Computed values

InAl2P2As [#156], neutral As-on-P antisite defect (As_P) (next to 3 Al and 1 In), supercell size: 24 atoms, reference: pure elements | PBE (remark: doubtful: it includes the strain energy of another functional's geometry) | defect formation enthalpy ΔH_f: 0.22 eV
HfZr3Nb2N6 [#187], neutral Zr-on-Hf antisite defect (Zr_Hf), supercell size: 48 atoms, reference: pure elements | r²SCAN | defect formation enthalpy ΔH_f: 0.00 eV
Si4GeC3 [#215], neutral Ge-site vacancy (V_Ge), supercell size: 32 atoms, reference: pure elements | PBE | defect formation enthalpy ΔH_f: 1.11 eV
clausthalite (PbSe), neutral Pb-site vacancy (V_Pb), supercell of 32 atoms, under selenium-rich conditions | PBE | defect formation enthalpy ΔH_f: 1.23 eV
TaMoS2Se2 [P3m1], neutral S vacancy (next to 3 Ta), 24-atom cell, from the pure elements | LDA (remark: doubtful: it includes the strain energy of another functional's geometry) | defect formation enthalpy ΔH_f: 3.69 eV
Ga2AlPSb2 [P3m1], neutral Sb vacancy (next to 4 Ga), 24-atom cell, from the pure elements | PBE | defect formation enthalpy ΔH_f: 2.25 eV
rock-salt NbC [#225], neutral Nb-site vacancy (V_Nb), supercell of 54 atoms, under carbon-rich conditions | SevenNet-l3i5 (machine-learned potential) | defect formation enthalpy ΔH_f: 3.43 eV
IrCuAl4 [#97], neutral Cu-site vacancy (V_Cu), supercell size: 24 atoms, reference: pure elements | PBE+SOC | defect formation enthalpy ΔH_f: 1.01 eV
ScGa2AlN4 [#156], neutral Ga-on-Sc antisite defect (Ga_Sc), supercell size: 32 atoms, reference: pure elements | PET-OMat-S (machine-learned potential) | defect formation enthalpy ΔH_f: 2.18 eV
ZrNbCN [P4/mmm], neutral N vacancy, 32-atom cell, from the pure elements | MACE-MPA-0 (machine-learned potential) | defect formation enthalpy ΔH_f: 2.76 eV
Zr3CN [R3c], neutral C vacancy, 30-atom cell, from the pure elements | SCAN (remark: doubtful: it includes the strain energy of another functional's geometry) | defect formation enthalpy ΔH_f: 1.75 eV
NdLaTe6, neutral Nd-site vacancy (V_Nd) in a sheet, supercell size: 32 atoms, reference: pure elements | PET-OMat-S (machine-learned potential) | defect formation enthalpy ΔH_f: 5.49 eV
CSi5 [P3m1], neutral Si vacancy (site 2 of 5), 24-atom cell, Si-rich | PBEsol | defect formation enthalpy ΔH_f: 1.67 eV
AlAs [I-4m2], neutral Al vacancy, under +1.5% of biaxial strain in the (001) plane, 32-atom cell, As-rich | PET-OMat-S (machine-learned potential) | defect formation enthalpy ΔH_f: 3.23 eV
rucklidgeite (PbBi2Te4) [#166], neutral interstitial H atom (H_i), supercell size: 28 atoms, reference: pure elements | r²SCAN+rVV10 (remark: doubtful: it includes the strain energy of another functional's geometry) | defect formation enthalpy ΔH_f: 1.25 eV
Ga2PAs [F-43m], neutral P-on-Ga antisite (next to 2 As and 2 P), 32-atom cell, from the pure elements | PBE (remark: doubtful: it includes the strain energy of another functional's geometry) | defect formation enthalpy ΔH_f: 2.49 eV
ScBiSb2Te6, neutral Te-site vacancy (V_Te) (site 2 of 6) in a sheet, supercell size: 20 atoms, reference: pure elements | PBE (remark: doubtful: it includes the strain energy of another functional's geometry) | defect formation enthalpy ΔH_f: 1.36 eV
CdHgZn2S4 [P3m1], neutral Cd-on-Zn antisite (site 1 of 2), under +2.4% of biaxial strain in the (0001) plane, 32-atom cell, from the pure elements | MACE-MPA-0 (machine-learned potential) | defect formation enthalpy ΔH_f: 0.24 eV
Ba2FeNbO6 [#38], neutral Ba-site vacancy (V_Ba), supercell size: 30 atoms, reference: pure elements | PBE (remark: not the ground state; doubtful) | defect formation enthalpy ΔH_f: 5.75 eV
Ag3Au5 [#139], neutral Ag-site vacancy (V_Ag) (next to 4 Ag and 8 Au), supercell of 32 atoms, under gold-rich conditions | PBEsol | defect formation enthalpy ΔH_f: 0.68 eV
body-centered cubic Nb, neutral interstitial H atom (H_i), supercell size: 32 atoms, reference: pure elements | PBEsol (remark: doubtful: it includes the strain energy of another functional's geometry) | defect formation enthalpy ΔH_f: -0.57 eV
Al3PAsSb [#156], neutral Al-on-Sb antisite defect (Al_Sb), supercell size: 24 atoms, reference: pure elements | PBEsol (remark: doubtful) | defect formation enthalpy ΔH_f: 1.76 eV
PbCdSSe [R3m], neutral Se vacancy, 28-atom cell, from the pure elements | PBE | defect formation enthalpy ΔH_f: 1.91 eV
CsRbSnCl6 [#216], neutral Sn-site vacancy (V_Sn), supercell size: 36 atoms, reference: pure elements | PBE (remark: doubtful: it includes the strain energy of another functional's geometry) | defect formation enthalpy ΔH_f: 7.72 eV